{"compound": "InGaZnO₄ in a low-density amorphous state at 5.24 g/cm³", "system": "O atom (bonded to 3 In at 2.05 to 2.18 Å), quenched structure 3, no defects", "method": "r2SCAN with semicore states", "remark": "such values missed their lab check; a learned potential made the glass", "quadrupole coupling C_Q of ¹⁷O [MHz]": 3.00}